DFT results

| compound | symmetry | theory | electrons per atom (filled shells, La 5d) | band centre from the Fermi level (filled shells, La 5d) [eV] | electrons per atom (filled shells, La 4f) | band centre from the Fermi level (filled shells, La 4f) [eV] | electrons per atom (filled shells, Rh 4d) | band centre from the Fermi level (filled shells, Rh 4d) [eV] |
|---|---|---|---|---|---|---|---|---|
| La₂Rh₄AlGe₃ | P4̄m2, no. 115 | r²SCAN | 2.1 | -2.67 | 0.2 | -1.92 | 8.4 | -2.78 |